Calculated properties

| crystal | symmetry | theory | formation energy from the elements [eV per atom] |
|---|---|---|---|
| K2CsBr3 | Immm, no. 71 | PET-OMat-S (machine-learned potential) | -1.87 |
| Ni6SnMn | Fm-3m, no. 225 | PET-OMat-S (machine-learned potential) | -0.12 |
| SnTi4C2P | P-6m2, no. 187 | r2SCAN meta-GGA | -1.01 |
| ZnPt2Si2 | C2/m, no. 12 | DFT-LDA | -0.49 |